Calculated properties

SiH2I2* dissociation into SiHI2* and H* on the Si-terminated (112) surface of tetragonal MoSi2 with 6.5 preadsorbed Br atoms per nm², 1.24 nm² surface supercell / harmonic transition-state theory on RPBE//rev-vdW-DF2 (remark: the surface itself rearranges; the layer rearranges into a higher form than its reference, and a lower one may exist; the layer has a lower arrangement that the search missed) / base-10 logarithm of the per-site reverse rate constant in s⁻¹ at 300 °C and unit coverages 0.6
SiH3CH3* → CH3* + SiH3* on the (100) face of CoSi, Co/Si-terminated, with 1.9 Cp nm⁻² preadsorbed, 1.56 nm² surface supercell / harmonic transition-state theory on r2SCAN+rVV10//rev-vdW-DF2 (remark: the same calculation in rev-vdW-DF2 missed its lab check on clean surfaces' barriers; the slab's lower magnetic state isn't used) / base-10 logarithm of the per-site reverse rate constant in s⁻¹ at 300 °C and unit coverages 1.5 / log10 of the reactive sticking probability at 300 °C, assuming no blocking by the layer -1.5
reaction Ni(EtCp)* + O* → Ni(cyclo[C(CHCH3)CHCHCHCH])* + OH* on Ni(111) / harmonic transition-state theory on rev-vdW-DF2 (remark: this method missed its lab check on barriers; an adsorbate's ring lies on the surface, and has nearly left its metal; the barrier may be too low, as DFT didn't follow the whole path) / base-10 logarithm of the per-site reverse rate constant in s⁻¹ at 300 °C and unit coverages 7.4
cleavage of chlorine from surface-bound MoCl4, with MoCl3 and Cl both staying adsorbed, on Mo5Si3(110) terminated by silicon / harmonic transition-state theory on r2SCAN+rVV10//rev-vdW-DF2 (remark: the same calculation in rev-vdW-DF2 missed its lab check on barriers; the path may not begin at the reactant's pose; it probably has a faster way to split) / base-10 logarithm of the per-site reverse rate constant in s⁻¹ at 300 °C and unit coverages 0.0 / common logarithm of the reaction probability per molecule striking the surface from the gas at 300 °C 0.0
the reaction SiH3Cl* → SiH3* + Cl* on Ru/Si-terminated CsCl-type RuSi(110) precovered with 7.2 Cl per nm², 0.97 nm² cell / harmonic transition-state theory on r2SCAN+rVV10//rev-vdW-DF2 (remark: the same calculation in rev-vdW-DF2 missed its lab check on clean surfaces' barriers; the saddle has no imaginary mode on a rigid slab; the surface itself rearranges; the layer rearranges into a higher form than its reference, and a lower one may exist) / base-10 logarithm of the per-site reverse rate constant in s⁻¹ at 300 °C and unit coverages 6.5 / log10 of the reactive sticking probability at 300 °C, assuming no blocking by the layer -6.3
the reaction Si2H6* → 2 SiH3* on Si-terminated tetragonal WSi2(112) precovered with 4.0 N(CH3)2 per nm², 1.24 nm² cell / harmonic transition-state theory on RPBE//rev-vdW-DF2 (remark: DFT didn't follow the whole path) / base-10 logarithm of the per-site reverse rate constant in s⁻¹ at 300 °C and unit coverages -4.6 / log10 of the reactive sticking probability at 300 °C, assuming no blocking by the layer -27.8
surface reaction Co(CH2CHCH2)(CO)_ads → Co(CO)_ads + CH2CHCH2_ads over Co(0001) / harmonic transition-state theory on optB88-vdW//rev-vdW-DF2 (remark: the same calculation in rev-vdW-DF2 missed its lab check on barriers; a ligand is bound by another atom than usual; DFT didn't follow the whole path) / base-10 logarithm of the per-site reverse rate constant in s⁻¹ at 300 °C and unit coverages 8.8
the reaction Rh(CH2CHCH2)3* → Rh(CH2CHCH2)2* + CH2CHCH2* on Rh(100) / harmonic transition-state theory on optB88-vdW//rev-vdW-DF2 (remark: the same calculation in rev-vdW-DF2 missed its lab check on barriers; the path may not begin at the reactant's pose; it probably has a faster way to split; the saddle is mainly another motion than the bond's breaking) / base-10 logarithm of the per-site reverse rate constant in s⁻¹ at 300 °C and unit coverages 6.0 / common logarithm of the reaction probability per molecule striking the surface from the gas at 300 °C 0.0
H2O2* → OOH* + H* step on iridium(111) carrying 2.5 preadsorbed N,N'-dimethylacetamidinate (Me-amd) ligands per nm², 1.61 nm² cell, Me-amd: N,N'-dimethylacetamidinate / harmonic transition-state theory on r2SCAN+rVV10//rev-vdW-DF2 (remark: the same calculation in rev-vdW-DF2 missed its lab check on clean surfaces' barriers; an adsorbed state may be short-lived) / base-10 logarithm of the per-site reverse rate constant in s⁻¹ at 300 °C and unit coverages 7.7
the reaction H2* → 2 H* on Al/Sc-terminated Al3Sc(111) precovered with 16.4 Al per nm², 1.16 nm² cell / harmonic transition-state theory on r2SCAN+rVV10//rev-vdW-DF2 (remark: the same calculation in rev-vdW-DF2 missed its lab check on clean surfaces' barriers; the surface itself rearranges) / base-10 logarithm of the per-site reverse rate constant in s⁻¹ at 300 °C and unit coverages 3.4
the reaction NH* → H* + N* on Si/Ti-terminated Ti5Si3(0001) / harmonic transition-state theory on optB88-vdW//rev-vdW-DF2 (remark: the same calculation in rev-vdW-DF2 missed its lab check on barriers; the program warned about an electronic state; an adsorbed atom has sunk below the surface) / base-10 logarithm of the per-site reverse rate constant in s⁻¹ at 300 °C and unit coverages -19.9
reaction MoH2Cp2* + H* → MoH2(Cp)* + CpH* on Mo(111) / harmonic transition-state theory on r2SCAN+rVV10//rev-vdW-DF2 (remark: the same calculation in rev-vdW-DF2 missed its lab check on barriers; the saddle is only one stage's, and another may be higher; the barrier may be far too high, as the path may not begin at the reactant's lowest pose; DFT didn't follow the whole path) / base-10 logarithm of the per-site reverse rate constant in s⁻¹ at 300 °C and unit coverages -1.0
reaction Ni(EtCp)* + H* → Ni* + EtCpH* on Al-terminated Ni2Al3(10-11), EtCpH: 1-ethylcyclopentadiene / harmonic transition-state theory on rev-vdW-DF2 (remark: this method missed its lab check on barriers; the surface itself rearranges; the saddle is only one stage's, and another may be higher; a lower minimum than the products' lies just after the saddle; DFT didn't follow the whole path) / base-10 logarithm of the per-site reverse rate constant in s⁻¹ at 300 °C and unit coverages -1.5
dissociation of adsorbed SiH3Cl into adsorbed SiH3 and Cl on the Co-covered, Si-terminated CoSi2(111) surface (5.4 Co nm⁻²), 1.12 nm² surface supercell / harmonic transition-state theory on r2SCAN+rVV10//rev-vdW-DF2 (remark: the same calculation in rev-vdW-DF2 missed its lab check on clean surfaces' barriers; may include the slab's own magnetism; the barrier may be too low, as DFT didn't follow the whole path) / base-10 logarithm of the per-site reverse rate constant in s⁻¹ at 300 °C and unit coverages 3.6
SiI3CH3* dissociation into CH3* + SiI3* on ScSi(010) with a mixed Sc/Si termination (c < a < b) / harmonic transition-state theory on RPBE//rev-vdW-DF2 (remark: it probably has a faster way to split; only an estimate, as no saddle converged; a reactant or product has no intact minimum) / base-10 logarithm of the per-site reverse rate constant in s⁻¹ at 300 °C and unit coverages -1.0
RuCl2(CO)3(ads) → RuCl(CO)3(ads) + Cl(ads) on the Ru(0001) surface / harmonic transition-state theory on rev-vdW-DF2 (remark: this method missed its lab check on barriers; a ligand is bound by another atom than usual; it probably has a faster way to split; further bonds break past the saddle) / base-10 logarithm of the per-site reverse rate constant in s⁻¹ at 300 °C and unit coverages 5.7
reaction Si3H8* → SiH3SiH2SiH2* + H* on Si-terminated Mo3Si(110) precovered with 3.0 CO per nm², 1.35 nm² surface supercell / harmonic transition-state theory on r2SCAN+rVV10//rev-vdW-DF2 (remark: the same calculation in rev-vdW-DF2 missed its lab check on clean surfaces' barriers) / base-10 logarithm of the per-site reverse rate constant in s⁻¹ at 300 °C and unit coverages 10.5 / log10 of the reactive sticking probability at 300 °C, assuming no blocking by the layer 0.0
reaction Si2H6* → SiH3SiH2* + H* on Si-terminated NbSi2(10-12) precovered with 7.8 CH3O per nm², 1.53 nm² surface supercell / harmonic transition-state theory on optB88-vdW//rev-vdW-DF2 (remark: the same calculation in rev-vdW-DF2 missed its lab check on clean surfaces' barriers; the surface itself rearranges; an adsorbed state may be short-lived; the barrier may be far too high, as the top wasn't joined to the reactant; no saddle, as the path falls straight to the products) / base-10 logarithm of the per-site reverse rate constant in s⁻¹ at 300 °C and unit coverages 7.6
dissociation of adsorbed SiH2Cl2 into SiHCl2* and H* on the Ni/Si-terminated (111) surface of NiSi at a Cp precoverage of 1.9 nm⁻², 1.54 nm² surface supercell / harmonic transition-state theory on r2SCAN+rVV10//rev-vdW-DF2 (remark: the same calculation in rev-vdW-DF2 missed its lab check on clean surfaces' barriers; getting through the layer probably has a higher barrier; no saddle, as the path falls straight to the products) / base-10 logarithm of the per-site reverse rate constant in s⁻¹ at 300 °C and unit coverages -0.3 / log10 of the reactive sticking probability at 300 °C, assuming no blocking by the layer -0.1
reaction Cu(P(CH3)3)(Cp)* → Cu(P(CH3)3)* + (Cp)* on Al/Cu-terminated θ-CuAl2(101) / harmonic transition-state theory on r2SCAN+rVV10//rev-vdW-DF2 (remark: the same calculation in rev-vdW-DF2 missed its lab check on barriers; the saddle has no imaginary mode on a rigid slab) / base-10 logarithm of the per-site reverse rate constant in s⁻¹ at 300 °C and unit coverages 2.1 / common logarithm of the reaction probability per molecule striking the surface from the gas at 300 °C 0.0
Ta(NH)I4* + H* → Ta(NH)I3* + HI* on the N-terminated ε-TaN(10-11) surface / harmonic transition-state theory on r2SCAN+rVV10//rev-vdW-DF2 (remark: the same calculation in rev-vdW-DF2 missed its lab check on barriers; a pose with a barely broken bond is lower; a much lower path may exist) / base-10 logarithm of the per-site reverse rate constant in s⁻¹ at 300 °C and unit coverages 6.9
acac dissociation from adsorbed Al(acac)I2 to AlI2* + acac* on Al-terminated NiAl(100), acac: acetylacetonate / harmonic transition-state theory on r2SCAN+rVV10//rev-vdW-DF2 (remark: the same calculation in rev-vdW-DF2 missed its lab check on barriers; an adsorbate has partly split; a lower path, on which other bonds change too, may exist; only an estimate, as no saddle converged) / base-10 logarithm of the per-site reverse rate constant in s⁻¹ at 300 °C and unit coverages 6.6
elementary step NiCl2(ads) → NiCl(ads) + Cl(ads) on CH3-precovered (7.6 nm⁻²) δ-Ni2Si(100) with Ni termination, indexed in the b < a < c setting, 1.05 nm² surface supercell / harmonic transition-state theory on optB88-vdW//rev-vdW-DF2 (remark: the same calculation in rev-vdW-DF2 missed its lab check on clean surfaces' barriers; the surface itself rearranges; the layer rearranges into a higher form than its reference, and a lower one may exist; the saddle has no imaginary mode on a rigid slab; the search may have missed a lower arrangement of the layer) / base-10 logarithm of the per-site reverse rate constant in s⁻¹ at 300 °C and unit coverages 2.8
reaction HF* → F* + H* on Si-terminated PtSi(011) (axes b < a < c) precovered with 5.7 F per nm², 1.58 nm² surface supercell / harmonic transition-state theory on optB88-vdW//rev-vdW-DF2 (remark: the same calculation in rev-vdW-DF2 missed its lab check on clean surfaces' barriers; the surface itself rearranges; the layer rearranges into a lower form than its reference; an adsorbed state may be short-lived; counts from the reactant's rearranged layer; the top may be too high, as its layer is in a higher form than the reactant's) / base-10 logarithm of the per-site reverse rate constant in s⁻¹ at 300 °C and unit coverages -1.3
reaction SiH2I2* → SiHI2* + H* on Si-terminated NiSi2(111) precovered with 5.2 CH2CHCH2 per nm², 1.15 nm² surface supercell / harmonic transition-state theory on RPBE//rev-vdW-DF2 (remark: the surface itself rearranges; the layer rearranges into a higher form than its reference, and a lower one may exist; the layer has a lower arrangement that the search missed; the search may have missed a lower arrangement of the layer; the barrier may be too low, as DFT didn't follow the whole path) / base-10 logarithm of the per-site reverse rate constant in s⁻¹ at 300 °C and unit coverages 8.6
reaction TiCp2* + H* → Ti(Cp)* + CpH* on Si/Ti-terminated C54-TiSi2(131) (axes a < b < c) / harmonic transition-state theory on r2SCAN+rVV10//rev-vdW-DF2 (remark: the same calculation in rev-vdW-DF2 missed its lab check on barriers; only an estimate, as no saddle converged) / base-10 logarithm of the per-site reverse rate constant in s⁻¹ at 300 °C and unit coverages 1.0
reaction Si3H8* → SiH3SiHSiH3* + H* on Si-terminated IrSi(011) (axes b < a < c) precovered with 2.5 CH2CHCH2 per nm², 1.57 nm² surface supercell / harmonic transition-state theory on rev-vdW-DF2 (remark: this method missed its lab check on clean surfaces' barriers; the layer rearranges into a higher form than its reference, and a lower one may exist; an adsorbate has partly split) / base-10 logarithm of the per-site reverse rate constant in s⁻¹ at 300 °C and unit coverages -5.3
reaction C2H6* → 2 CH3* on Al/Cu-terminated η2-CuAl(001) (axes b < c < a) / harmonic transition-state theory on RPBE//rev-vdW-DF2 / base-10 logarithm of the per-site reverse rate constant in s⁻¹ at 300 °C and unit coverages -9.6 / common logarithm of the reaction probability per molecule striking the surface from the gas at 300 °C -20.8
decomposition of Rh(CH2CHCH2)(CO)2* to Rh(CH2CHCH2)(CO)* + CO* on Al(CH3)-covered Al/Rh-terminated RhAl(110) at 4.0 Al(CH3)/nm², 1.01 nm² surface supercell / harmonic transition-state theory on optB88-vdW//rev-vdW-DF2 (remark: the same calculation in rev-vdW-DF2 missed its lab check on clean surfaces' barriers) / base-10 logarithm of the per-site reverse rate constant in s⁻¹ at 300 °C and unit coverages 3.9 / log10 of the reactive sticking probability at 300 °C, assuming no blocking by the layer 0.0